[r2SCAN + spin-orbit coupling] barium hexafluorogermanate [Fm-3m]: valence split off energy = 0.033 eV, valence spin splitting = 0.00 meV, valence spin splitting coefficient α = 0.00 eV Å, conduction spin splitting = 0.00 meV, conduction spin splitting coefficient α = 0.00 eV Å
[r2SCAN + spin-orbit coupling] β-lithium antimonide: valence split off energy = 0.62 eV, valence spin splitting = 0.00 meV, valence spin splitting coefficient α = 0.00 eV Å, conduction spin splitting = 0.00 meV, conduction spin splitting coefficient α = 0.00 eV Å
[r2SCAN + spin-orbit coupling] YCuSe2 [C2/m]: valence split off energy = 0.21 eV, valence spin splitting = 0.00 meV, valence spin splitting coefficient α = 0.00 eV Å, conduction spin splitting = 0.00 meV, conduction spin splitting coefficient α = 0.00 eV Å
[r2SCAN + spin-orbit coupling] MgBeTe2 [I-42d]: valence split off energy = 0.87 eV, valence spin splitting = 0.00 meV, conduction spin splitting = 0.00 meV